Simulation summary

lithium uranate in C2/m
functional: r2SCAN meta-GGA
formation energy per atom: -2.90 eV per atom
experiment: Li2UO4 (Pnma): formation enthalpy -1968.2 kJ/mol (298.15 K)

TaOI2F in Immm
functional: r2SCAN+rVV10
calculated smallest direct band-gap energy Eg,dir: 0.51 eV